DFT results

crystal; symmetry; case; functional; remark; result
orthorhombic MoO3; -; gold-for-molybdenum substitution, 12.5% Au doping; rVV10; doubtful: the cell isn't fully relaxed; "total magnetization of the cell 1 μB; largest single-site spin moment (m_max) 0.758 μB"
MgFeIr2; P4/mmm; neutral iron-on-iridium antisite, 32-atom simulation cell, with respect to the elemental phases; DFT (LDA); doubtful: it includes the strain energy of another functional's geometry; defect formation energy 0.77 eV
vacancy-ordered double perovskite Cs2TeBr6; Fm-3m; selenium-for-bromine substitution, sublattice concentration 1/24; DFT-r2SCAN; -; "lattice parameter a 11.05 Å; average distance from the dopant site to its nearest neighbor 2.432 Å; relative change in volume per atom -0.586 %"
TaCo2NiSi5; P3m1; (11-20)-oriented surface, 5.7 Å thick layer; DFT-HSE06; -; DOS near E_F (about ±0.2 eV) 0.370 states/eV per atom
Y8Al; I4/mmm; (110)-oriented surface, 14.8 Å thick layer; SCAN+rVV10; -; DOS near E_F (about ±0.2 eV) 1.648 states/eV per atom
wolframite-type MgMoO4; -; (001)-oriented surface, 4.9 Å thick layer; PET-MAD-S 1.6 (machine-learned potential); -; E_surf 0.72 J/m^2
PtNi3GeSi3; R3; neutral vacant platinum site, cell size N_atoms = 32; mBEEF; -; DOS near E_F (about ±0.4 eV) 0.396 states/eV per atom
Mg9In2Al; P4/mmm; neutral vacant magnesium site (site 1 of 4), 48-atom simulation cell, with respect to the elemental phases; PET-OMAD-S (machine-learned potential); -; defect formation energy 0.69 eV
PtAl4Ga; P4/mmm; -; MACE-MPA-0 (machine-learned potential); -; "G_H 42.79 GPa; Hill-averaged Young's modulus 111.3 GPa; elastic constant C11 147.2 GPa; elastic constant C12 64.82 GPa; elastic constant C13 70.50 GPa; elastic constant C33 130.7 GPa"
Ca2BiAs; P4/mmm; Pb substituting for Bi, 1 in 8; PET-OMat-S (machine-learned potential); -; ΔE_sub 0.31 eV
FePt4Pd; P4/mmm; -; DFT-r2SCAN; -; magnetization M 0.73 μ_B/atom
MnSbSe2Br; Pnma; -; r2SCAN+rVV10; not the ground state; largest single-site spin moment (m_max) 4.553 μB
Zr3TiTa2Ge4; Amm2; -; PET-OMat-S (machine-learned potential); -; formation energy from the elements -0.68 eV per atom
SrLaTi2O6; P4/mmm; -; PBEsol+DMFT; -; "highest long-lived on-site d-electron moment in the paramagnetic (PM) phase 0.164 μB; maximum short-time (τ = 0) d-shell moment 1.266 μB; quasiparticle mass enhancement 1.350"
SrLa3Zn2; P4/mmm; (101)-oriented surface, 10.9 Å thick layer; DFT-PBEsol; -; WF 3.07 eV
Pb5TeSe4; P-1; -; PET-OMAD-S (machine-learned potential); -; average volume per atom 29.4 Å^3/atom
LiAg3Lu4Te8; P-3m1; -; PET-MAD-S 1.6 (machine-learned potential); -; "elastic constant C44 13.48 GPa; highest Gamma-point phonon wavenumber of the calculated cell 257.9 cm-1; ΔH_mix relative to LiLuTe2 (P-3m1) and AgLuTe2 (P-3m1) -1.292 meV/atom; Poisson's ratio (Voigt–Reuss–Hill average) 0.330; polycrystalline longitudinal elastic wave velocity v_l 3.064 km/s; transverse elastic wave velocity in the polycrystal 1.542 km/s"
PtPd8; I4/mmm; (001) surface, 3.9 Å film; PET-OMAD-S (machine-learned potential); -; E_surf 1.81 J/m^2
ZrTi3C2S2; P3m1; neutral vacant zirconium site, cell size N_atoms = 32; rev-vdW-DF2; -; DOS near E_F (about ±0.4 eV) 0.336 states/eV per atom
Cd3Hg2S4Se; I-4m2; (100)-oriented surface, 6.3 Å thick layer; PET-MAD-S 1.6+D3(BJ) (machine-learned potential); -; E_surf 0.51 J/m^2
Sr2P2O7; C2/m; tin-for-phosphorus substitution, 25% Sn doping; SCAN; -; "total magnetization of the cell 1 μB; largest single-site spin moment (m_max) 0.175 μB"
Heusler Co2MnGa; Fm-3m; Mg substituting for Mn, 1 in 8; DFT-r2SCAN; -; "DOS near E_F (about ±0.4 eV) 0.840 states/eV per atom; DOS spin polarization near E_F 0.26 %; total magnetization of the cell 32.07 μB; largest single-site spin moment (m_max) 3.076 μB"
RbAlSbH; R3m; -; DFT-HSE06; doubtful; directional harmonic mean hole mass ⟨1/m_h*⟩⁻¹ 0.277 m_0
AuAsTe; Cm; -; DFT-PBEsol; -; "lattice parameter a 7.376 Å; lattice parameter b 3.990 Å; unit-cell parameter c 4.697 Å; ρ_calc 9.597 g/cm3; average nearest-neighbor distance ⟨d_NN⟩ 2.606 Å; conventional unit cell angle β 90.31 degrees"